Zn2VO4 (space group C2/m), (100) surface, 5.1 Å film by HSE06 -> total magnetic moment per atom 0.14 μB/atom
V$_2$UO$_6$ (space group C2/m) by HSE06 -> maximum atom-resolved spin moment 1.432 μ_B
PdTiTe$_4$ (space group P-3m1), neutral titanium-on-palladium antisite, 24-atom cell, from the pure elements by PET-OMat-S (machine-learned potential) (remark: doubtful: it includes the strain energy of another functional's geometry) -> defect formation enthalpy ΔH$_f$ -0.73 eV
chalcopyrite CuAlS2 (space group I-42d), Ge substituting for S, 1 in 16 by mBEEF (remark: doubtful) -> total magnetic moment per cell 0.222 μ_B, maximum atom-resolved spin moment 0.052 μ_B